According to MACE-MPA-0 (machine-learned potential), Cs2SeS2 (space group Cmc21) has a volume of 37 Å³/atom.
According to r²SCAN, Ta2ZrK3O9 (space group P-3m1) has a density of states within about 0.4 eV of the Fermi energy of 0.399 states/eV per atom.